Simulation summary

beta-Ga2O3 [C2/m, #12], technetium-for-gallium substitution, Ga site, CN = 6 (O), d_avg = 2.00 Å, M = 1 μB (q = +3), 2 μB (q = +2), metastable at q = +3; HSE06; generalised configuration coordinate offset ΔQ between the +3 and +2 charge states 2.37 amu^½ Å; maximum atomic displacement between charge states +3 and +2 0.13 Å
monoclinic HfO2 [P21/c], interstitial C, net spin 1 μB at charge +3 and 0 μB at charge +2, in a metastable form at charge +3; HSE06 (remark: one charge is never the lowest (negative U)); generalised configuration coordinate offset ΔQ between the +3 and +2 charge states 2.94 amu^½ Å; maximum atomic displacement between charge states +3 and +2 0.17 Å
AlN, beryllium-for-aluminum substitution paired with an aluminum monovacancy, net magnetization 2 μB (q = +2), 1 μB (q = +1); HISS (remark: the same atoms are lower as another defect); generalised configuration coordinate offset ΔQ between the +2 and +1 charge states 1.14 amu^½ Å; maximum atomic displacement between charge states +2 and +1 0.11 Å
wurtzite GaN [P63mc], Ge on Ga's site next to interstitial H, net spin 1 μB at charge +1 and 0 μB at charge 0, in a metastable form at charge 0; DD-r2SCAN (remark: one charge is never the lowest (negative U); the pair isn't bound at some charges); generalised configuration coordinate offset ΔQ between the +1 and 0 charge states 2.23 amu^½ Å; maximum atomic displacement between charge states +1 and 0 0.21 Å
β-Si3N4, nitrogen self-interstitial, spin-polarized, total moment 1 μB at charge state 0 and 0 μB at charge state -1, not the lowest-energy structure but a metastable one at charge state -1; r²SCAN; generalised configuration coordinate offset ΔQ between the 0 and -1 charge states 1.13 amu^½ Å; maximum atomic displacement between charge states 0 and -1 0.14 Å
an O vacancy near the interface of GeO2 on Ge(001), 3.5 Å into the amorphous GeO2 from interface 2, at a site bonded to 2 Ge; HSE06 (remark: one site in one model; one charge is only metastable; this method missed its lab check; includes rebonding); mass-weighted structural difference between the equilibrium geometries in charge states +2 and 0 30.6 amu^½ Å
GaP, ruthenium-for-gallium substitution, net magnetization 1 μB (q = 0), 2 μB (q = -1); DD-r2SCAN (remark: the spin is unsure); generalised configuration coordinate offset ΔQ between the 0 and -1 charge states 2.03 amu^½ Å; maximum atomic displacement between charge states 0 and -1 0.11 Å
missing O atom near the interface of amorphous Al2O3 with amorphous In3GaZn2O8, 3-coordinated site (all Al) in amorphous Al2O3, 4.2 Å away from interface 2; HSE06 (remark: one site in one model; one charge is only metastable; not converged with the cell's size; an unsure charge correction; a lower structure may be missing; this method missed its lab check; includes rebonding); mass-weighted structural difference between the equilibrium geometries in charge states +2 and 0 18.5 amu^½ Å
Ge, bismuth-vacancy complex, net magnetization 2 μB (q = -1), 1 μB (q = -2); HSE06 (remark: the spin is unsure; depends on the cell's size); generalised configuration coordinate offset ΔQ between the -1 and -2 charge states 1.69 amu^½ Å; maximum atomic displacement between charge states -1 and -2 0.08 Å
cubic In2O3, bismuth-for-indium substitution, In site, CN = 6 (O), d_avg = 2.19 Å, M = 0 μB (q = +2), 1 μB (q = +1), metastable at q = +2; HISS; generalised configuration coordinate offset ΔQ between the +2 and +1 charge states 1.70 amu^½ Å; maximum atomic displacement between charge states +2 and +1 0.14 Å
O_i near the a-HfO2/a-InGaZn4O7 interface, 3.1 Å into the amorphous InGaZn4O7 from interface 1, bonded to 1 Ga + 1 In + 2 Zn at charge 0, bonded to 1 Ga + 1 In + 2 Zn at charge -2; HSE06 (remark: one site in one model; a metastable level; the glass itself may hold the carrier; includes a wider rearrangement of the stack; this method missed its lab check; includes rebonding); mass-weighted structural difference between the equilibrium geometries in charge states 0 and -1 6.5 amu^½ Å
sapphire (Al2O3), oxygen self-interstitial, net magnetization 1 μB (q = -1), 0 μB (q = -2); DD-r2SCAN (remark: one charge is never the lowest (negative U)); generalised configuration coordinate offset ΔQ between the -1 and -2 charge states 3.71 amu^½ Å; maximum atomic displacement between charge states -1 and -2 0.39 Å